Calculated properties

Mn2Fe3Pt3Ni8 (space group Pm) by SOGGA → near-Fermi-level density of states (DOS, window half-width ≈ 0.4 eV) 0.991 states/eV per atom, spin polarization near the Fermi level -20.38 %, largest on-site spin moment 3.320 μ_B
SrFe2PAs (space group I4mm) by WC → near-Fermi-level density of states (DOS, window half-width ≈ 0.4 eV) 0.677 states/eV per atom